Calculated properties

When Hf₀.₇₅Zr₀.₂₅O₂:Al (Pca2₁, 12.5% cation-site substitution, 3.12% of O sites vacant for charge balance) (cell and ions relaxed to zero stress, single Hf₂₁Zr₇Al₄O₆₂ SQS cell) is calculated with r2SCAN+rVV10, the mean static dielectric constant at fixed strain is 24.4, the static dielectric constant along the long a axis at fixed strain is 19.1, the low-frequency dielectric constant along [010], clamped cell is 24.6 and the low-frequency dielectric constant along [001], the polar axis, at constant strain is 29.4.
When tetragonal (P42/nmc) Hf₀.₅Zr₀.₅O₂ co-doped with 3.12 at.% Gd and 3.12 at.% Ta (cation basis) (cell and ions relaxed to zero stress, single Hf₁₅Zr₁₅GdTaO₆₄ SQS cell) is calculated with DFT-PBEsol (remark: the same calculation in r2SCAN+rVV10 missed its lab check; the cell is held, and may deform if free; functionals disagree widely), the mean static dielectric constant at fixed strain is 85.5, the smallest principal component of the clamped static dielectric tensor is 19.6, the intermediate principal clamped static permittivity ε^S is 112.3 and the ε_max^S (static, largest principal value) is 124.4.
When tetragonal (P42/nmc) HfO2 with Cd on 6.25% of the cation sites and compensating vacancies on 3.12% of the O sites (stress-free, one quasi-random Hf30Cd2O62 cell) is calculated with DFT-HSE06 (remark: the same calculation in r2SCAN+rVV10 missed its lab check; the tetragonal cell is distorted, and is tetragonal only on average), the mean static dielectric constant at fixed strain is 27.8, the smallest principal component of the clamped static dielectric tensor is 23.5, the intermediate principal clamped static permittivity ε^S is 27.8 and the ε_max^S (static, largest principal value) is 32.2.
When Sr-site-substituted SrTiO₃ in the perovskite structure (1 Ba per 8 f.u.) (unstressed R3m cell, pseudocubic setting a ≤ b ≤ c, monodomain, constant strain, 0 K) is calculated with r2SCAN+rVV10 with PBEsol's Born charges and ε∞ (remark: this method missed its lab check; functionals disagree over twofold along one direction; functionals disagree on how polar it is; the cell is polar, so this may be a frozen ferroelectric's response; omits the quantum motion that keeps real SrTiO3 non-polar), the directionally averaged static relative permittivity εr is 331, the static dielectric constant along a is 331, the εb(0) is 331 and the total (ionic + electronic) dielectric constant in the c direction is 331.
When Er-doped m-HfO₂ (P21/c), 6.25 cat% Er, with 1.56% compensating O vacancies (in-plane cell vectors of the polar phase's (001) plane scaled by 0% biaxial strain, own orientation of lowest energy, one special quasi-random Hf₃₀Er₂O₆₃ cell) is calculated with DFT-r2SCAN (remark: not checked against measurements), the mean static dielectric constant at fixed strain is 17.3, the static permittivity normal to the film at fixed strain, with its long axis along the film's normal and its twofold axis in the film's plane is 15.0, the mean optical dielectric constant is 4.50, the smallest principal component of the clamped static dielectric tensor is 14.6, the intermediate principal clamped static permittivity ε^S is 18.5 and the ε_max^S (static, largest principal value) is 18.8.
We ran r2SCAN+rVV10 on HfO₂:Ca (Pca2₁, 6.25% cation-site substitution, 3.12% of O sites vacant for charge balance) ((001) film, εxx = εyy = -2%, single SQS cell (Hf₃₀Ca₂O₆₂)) (remark: not checked against measurements) and found that its mean static dielectric constant at fixed strain is 19.5, its film k value (static, out-of-plane, fixed strain) is 21.5, its mean optical dielectric constant is 4.63, its static dielectric constant along the long a axis at fixed strain is 17.5, its low-frequency dielectric constant along [010], clamped cell is 19.6 and its low-frequency dielectric constant along [001], the polar axis, at constant strain is 21.5.
When Cd-doped m-ZrO₂ (P21/c), 9.38 cat% Cd, with 4.69% compensating O vacancies (cell and ions relaxed to zero stress, single Zr₂₉Cd₃O₆₁ SQS cell) is calculated with DFT-PBEsol, the mean static dielectric constant at fixed strain is 20.9, the smallest principal component of the clamped static dielectric tensor is 18.2, the intermediate principal clamped static permittivity ε^S is 21.5 and the ε_max^S (static, largest principal value) is 23.0.
We ran r2SCAN+rVV10 on Lu-doped m-ZrO₂ (P21/c), 18.8 cat% Lu, with 4.69% compensating O vacancies (cell and ions relaxed to zero stress, single Zr₂₆Lu₆O₆₁ SQS cell) (remark: the monoclinic phase is strongly distorted) and found that its mean static dielectric constant at fixed strain is 19.5, its smallest principal component of the clamped static dielectric tensor is 17.5, its intermediate principal clamped static permittivity ε^S is 19.7 and its ε_max^S (static, largest principal value) is 21.2.